Simulation summary

According to transition-state theory on ωB97M-V//r2SCAN+rVV10, the reaction [C5H9O2]* + Ru(tmm)(CO)3 → [C5H9O2]Ru(tmm)(CO)2* + CO (Ru(tmm)(CO)3 = tricarbonyl(trimethylenemethane)ruthenium) at a full inhibitor layer of pivalic acid (bound by tBuCOOH + OH* → C5H9O2* + H2O; 0.7 per nm²) on methylated amorphous SiO2 with 2.8 Si-CH3/nm² and 1.4 OH/nm² (model of SiOCH) (1.45 nm² slab cell, gas phase at 10 Pa) (remark: not checked against measurements; an unconfirmed saddle; one patch of a glass that a learned potential made; the slab may have a lower form; with estimated vibrations) has a log10 of the net turnover frequency in s⁻¹ at 150 °C, neglecting competing reactions of -16.9, a log10 of the net turnover frequency in s⁻¹ at 250 °C, neglecting competing reactions of -13.8 and a log10 of the net turnover frequency in s⁻¹ at 350 °C, neglecting competing reactions of -11.6.

According to r²SCAN, a missing O atom in magnesium monoxide (MgO) (charge-state-specific ground-state geometry) (remark: not checked against measurements) has a (+/2+) level relative to the valence band maximum of 1.78 eV, a shift per unit pressure of the (+2/+1) defect level measured from the valence band edge, E_T − E_V of -24 meV/GPa and a pressure coefficient of the (+2/+1) transition level relative to the conduction band, as depth below the CBM of 85 meV/GPa.

According to RPBE, Ta_Rh at the Σ3 (112)[1-10] STGB in CsCl-type RhAl (Γ = 1/0.87 atoms/nm²) (remark: not checked against measurements) has an E_seg,min (from a substitutional site in bulk RhAl, negative if bound) of -1.13 eV.

According to r2SCAN+rVV10//rev-vdW-DF2, the loss of one F atom from adsorbed ZnF2 to the Rh(111) surface, leaving ZnF* and F* (remark: the same calculation in rev-vdW-DF2 missed its lab check; the slab's lower magnetic state isn't used) has an energy barrier for the surface reaction from the adsorbed initial state of 0.15 eV and an energy of the activated complex relative to the reactant in the gas phase of -1.53 eV.

At the DD-PBE0 level, interstitial H in amorphous In-Ga-Zn oxide (In:Ga:Zn = 1:2:1) (171-atom sample no. 3, Fermi level at the conduction band minimum, against ½H2) (remark: a learned potential made the glass; not checked against measurements; includes a lasting rearrangement of the glass) shows a formation energy E_f at the most favorable site for OH with two neighboring trapped electrons at charge -1 of 0.04 eV.

At the r2SCAN+rVV10//rev-vdW-DF2 level, CH3C(CH)NCCHN* → CH3C(C)NCCHN* + H* on Al/Co-terminated CoAl(110) (remark: the same calculation in rev-vdW-DF2 missed its lab check; the energy of spin polarization is rev-vdW-DF2's; the slab's lower magnetic state isn't used) shows an energy barrier for the surface reaction from the adsorbed initial state of 0.45 eV.

At the HSE06-D3(BJ)//r2SCAN+rVV10 level, the reaction SiH4(g) → SiH3* + H* (dissociative adsorption) at two bonded surface atoms (bare Ge and bare Ge) on H/Si(110) surface, H-covered everywhere but the reaction site (1.25 nm² supercell) (remark: not checked against measurements) shows a precursor-state adsorption energy before reaction (negative = bound) of -0.43 eV and an E(product) − E(separated reactants) of -1.85 eV.

At the DD-r2SCAN level, Pt at an interstitial site in 4H-carborundum [P63mc] (charge-state-specific ground-state geometry) (remark: not checked against measurements) shows a relaxation volume of the defect with charge 0 of 21.9 Å^3, a strain derivative of the formation energy in charge state 0 under tensile biaxial strain in the (001) plane of -716 meV/%, a lowest slope of formation energy vs. tensile strain among defect orientations, uniaxial stress along [100], charge 0 of -363 meV/% and a dE_f/dε for uniaxial stress ∥ [100] (ε > 0 in tension, q = 0, max. over orientations) of -205 meV/%.